LAK on r²SCAN geometries run on amorphous InGaZnO4 cooled from the melt at 3 K/ps, O atom (bonded to 3 In; 3.87 Å from the defect) at interstitial H (charge -1; as H on metal; nearest metals Ga at 1.6 Å, Zn at 1.8 Å, Zn at 2.5 Å, Ga at 2.6 Å and Zn at 2.7 Å) (remark: such values missed their lab check; a learned potential made the glass; usually not the lowest form at this charge) finished: quadrupole coupling C_Q of ¹⁷O = 3.40 MHz
transition-state theory on optB88-vdW//r²SCAN+rVV10 run on methylated amorphous SiO2 as a model for SiOCH, with 2.8 Si–CH3 nm⁻² and 1.4 OH nm⁻², reaction O-[C3H9Si]* + HfCl4 → O-HfCl3* + [C3H9Si]Cl at a full inhibitor layer of (dimethylamino)trimethylsilane (bound by SiMe3(NMe2) + H* → SiC3H9* + C2H7N; 0.7 per nm²), 10 Pa gas pressure, 1.45 nm² cell (remark: not checked against measurements; one patch of a glass that a learned potential made; the slab may have a lower form; with estimated vibrations) finished: log10 of the net rate per site in s⁻¹, ignoring competing reactions (150 °C) = -9.6, log10 of the net rate per site in s⁻¹, ignoring competing reactions (250 °C) = -7.8, log10 of the net rate per site in s⁻¹, ignoring competing reactions (350 °C) = -6.5
r²SCAN+rVV10 run on fluorinated monoclinic HfO2(-111), with 18.3 F per nm², ligand transfer F* + AlCl(CH3)2 → Cl* + AlF(CH3)2, which hands Cl to a top Hf atom (originally bonded to 5 F and 3 O; already with 1 Cl in place of as many F), 1.31 nm² cell (remark: the starting surface has a lower form; the surface is metastable, as it has a lower form) finished: zero-point correction to the activation barrier (from the adsorbed state) = 0.00 eV, zero-point correction to the transition-state energy (relative to the separated reactants) = 0.06 eV, zero-point correction to the adsorption energy before reaction = 0.06 eV
PBEsol ΔSCF on r²SCAN+rVV10 geometries run on adsorbate-free Ru(0001), O atom (bonded to H and C, and to Ru of the surface; donating an H bond to O) of intact adsorbed acetylacetone (enol), coverage = 0.99/nm2 (remark: its lab check passed, but had no case like this) finished: core-level O 1s binding energy (from the Fermi level, calibrated to one measured line) = 532.70 eV